1. tetragonal Mn3NiAs (P-4m2, No. 115): HSE ΔHf 0.19 eV/atom
2. orthorhombic TlInZnSiTe4 (I222, No. 23), +1.5% strain applied along the [100] axis: SevenNet-l3i5 (machine-learned potential) energy relative to the unstrained structure 1.054 meV per atom, uniaxial normal stress (compression negative) 0.706 GPa
3. rhombohedral MgLa2GeO6 (R-3, No. 148), +2% strain applied along the [11-20] axis: HSE12+SOC calculated lowest direct bandgap 6.417 eV, energy relative to the unstrained structure 3.563 meV per atom, uniaxial normal stress (compression negative) 5.024 GPa
4. tetragonal Zn2Ag2Al (I4/mmm, No. 139): GGA-PBEsol ρ(300 K) 5.4 μΩ·cm